Simulation summary

When the reaction PH3(g) → PH2* + H* (dissociative adsorption) at the two atoms of one dimer (bare C and bare C) on otherwise H-covered diamond(001)-2×1 (in-plane supercell area 1.01 nm²) is calculated with r²SCAN+rVV10, the transition-state interatomic distance of the P–C bond made in the reaction is 3.90 Å, the transition-state interatomic distance of the H–C bond made in the reaction is 1.49 Å, the R(P-H) in the transition-state geometry, bond broken is 1.61 Å and the ν_i(TS), lower bound is 1051 cm⁻¹.